HSE06 run on Zn on Hf's site near the interface of amorphous HfO2 on amorphous In3GaZn2O8, 1.7 Å into the amorphous HfO2 from interface 2, at a site bonded to 6 O (remark: one site in one model; a metastable level; involves a charge at which the stack's own anions bond to each other; this method missed its lab check) finished: +1/0 trap level above the valence band edge of amorphous In3GaZn2O8 = 0.86 eV, depth of the (+1/0) defect level below the conduction band edge of amorphous In3GaZn2O8 = 1.41 eV, +1/0 trap level above the valence band edge of amorphous HfO2 = 0.80 eV, depth of the (+1/0) defect level below the conduction band edge of amorphous HfO2 = 4.75 eV, 0/-1 trap level above the valence band edge of amorphous In3GaZn2O8 = 2.00 eV, depth of the (0/-1) defect level below the conduction band edge of amorphous In3GaZn2O8 = 0.27 eV